[r²SCAN+rVV10] α-cristobalite SiO2(101) with surface densities of 2.4 × 10^14 cm⁻² OSiMe3 and 2.4 × 10^14 cm⁻² OH, etch step (*O)Si(CH3)3 + HI(g) → (*O)SiI(CH3)2 + CH4(g) (HI replacing CH3), 1.63 nm² cell: zero-point correction to the activation barrier (from the adsorbed state) = 0.12 eV, zero-point correction to the transition-state energy (relative to the separated reactants) = 0.14 eV, zero-point correction to the adsorption energy before reaction = 0.02 eV, zero-point correction to the reaction energy (from the separated reactants to the separated products) = 0.09 eV
[r²SCAN+rVV10] Si(100)-(2×1), with one OH and one H on each dimer, and every OH on the same side of the row, etch step (*Si)2(*SiH)Si(OH) + H2O(g) → (*Si)2Si(OH)2 + *SiH2 (H2O breaking the Si-Si dimer bond), 1.18 nm² cell: zero-point correction to the activation barrier (from the adsorbed state) = -0.05 eV, zero-point correction to the transition-state energy (relative to the separated reactants) = 0.06 eV, zero-point correction to the adsorption energy before reaction = 0.11 eV, zero-point correction to the reaction energy (from the separated reactants to the product) = 0.01 eV